Simulation summary

Co2PdNi2 in R-3m, (10-11) surface, 6.6 Å film by PBEsol => E_surf 2.46 J m-2
As2 Cu2 Y1 (11-20) surface in P-3m1, no. 164, 4.0 Å slab by r2SCAN+SOC (remark: doubtful: it includes the strain energy of another functional's geometry) => E_surf 0.86 J m-2
Al2 Pt1 Sr1 (11-20) surface in R-3m, no. 166, 10.8 Å slab by r²SCAN => E_surf 1.17 J m-2
Ta1 W1 (1 1 0) surface in Fd-3m, no. 227, 4.5 Å slab by EAM (force field) => E_surf 2.27 J m-2